crystal  space group  theory  remark  ΔH_mix relative to Cd3HgSe4 (Pm) and Cd3HgS4 (Pm) [meV atom⁻¹]
monoclinic Cd3HgSe2S2  Pm  PBE+D3(BJ)  doubtful: it includes the strain energy of another functional's geometry  3.153